Calculations on Al2 As1 Ga2 N3 (Pm) with PET-MAD-S 1.6 (machine-learned potential) yield an energy of formation of -0.71 eV per atom.